Simulation summary

Formula & Space group & System & Method & Remark & Result \\
\hline
α-cristobalite SiO2(101) with 4.9 single silanols per nm² & - & MoOCl4 adsorbed, 1.63 nm² cell & transition-state theory on ωB97M-V//r2SCAN+rVV10 & not checked against measurements & Arrhenius parameter E$_{a}$ of molecular desorption at 250 °C 0.86 eV; base-10 logarithm of the rate constant for desorption of the intact molecule in s⁻¹ at 150 °C 7.1; base-10 logarithm of the rate constant for desorption of the intact molecule in s⁻¹ at 250 °C 9.1; base-10 logarithm of the rate constant for desorption of the intact molecule in s⁻¹ at 350 °C 10.4; base-10 logarithm of the rate constant for desorption of the intact molecule in s⁻¹ at 450 °C 11.3 \\
the gas-phase dissociative electron attachment e⁻ + CF2CFCF2 → CF2CFCF + F⁻ & - & parent molecule: pentafluoroallyl radical & CCSD(T)//ωB97X-D3(BJ) & not checked against measurements & 0 K thermochemical threshold energy 0.93 eV \\
indium gallium zinc oxide & No. 160 & cerium substituting for gallium & r2SCAN & - & Q$_{Bader}$(Ce), q = +1 2.33 e \\
fourth transition state in the aqueous cleavage of the Si-Si bond of SiF3-SiH3 (a cluster model of silicon) by OH⁻ & - & 3 further explicit waters, etchant at 1 mol/L, associative path; at this point: 2 H transfers & B3LYP-D4/C-PCM & - & Si–Si(leaving group) distance 4.199 Å; magnitude of the imaginary vibrational frequency 262 cm^-1 \\